DFT results

HSE predicts that the (100) Ge3 Ru1 Sr1 surface (I4mm) (6.6 Å film) has a work function φ of 3.93 eV.
WC predicts that the (100) surface of Au2Ag (Cmcm) (6.1 Å film) has a work function φ of 4.82 eV.
HSE12s gives the (0001) surface of Pd8AuSn6 (R-3) (10.9 Å film) a work function φ of 4.54 eV.
r²SCAN predicts that the (001) surface of RhPt2Bi4 (C2/m) (18.2 Å film) has a work function φ of 4.27 eV.
r²SCAN gives the (001) Mg2 Ni1 Y1 surface (Cmcm) (12.3 Å film) a work function φ of 3.25 eV.
MS-PBEl gives the (100) Ir2 Nb1 Ti1 Y1 surface (I-4m2) (6.5 Å film) a work function φ of 3.99 eV.
mBEEF gives the (010) Cr1 Ir5 surface (Cmmm) (22.7 Å film) (remark: doubtful) a work function φ of 5.48 eV.
r²SCAN predicts that a neutral Te vacancy in a sheet of ZrSeTe (48-atom cell) has a work function φ of 4.81 eV.